Calculated properties

Formula	Symmetry	Case	Method	Remark	Result
Fe2Rh5AuAl4	I4/mmm	-	GGA-PBEsol	-	density of states within about 0.4 eV of the Fermi energy 0.549 states/eV per atom; spin polarization near the Fermi level -32.21 %; largest local spin magnetic moment μ_spin 3.029 μ_B
Y2Pd4CuGa3	C222	Ni_Pd (site 2 of 3), 1 out of 12	GGA-PBEsol	doubtful: it relaxed to a cell whose proportions differ from the given one's by over 8%	density of states within about 0.4 eV of the Fermi energy 0.520 states/eV per atom
ordered Mg0.2Zn0.8	C2/m	neutral Zn_Mg, 30-site supercell	N12	-	density of states within about 0.4 eV of the Fermi energy 0.307 states/eV per atom
CdO	Fm-3m	Te_Cd, dopant: Te, 25%	HSE	-	density of states within about 0.4 eV of the Fermi energy 0.272 states/eV per atom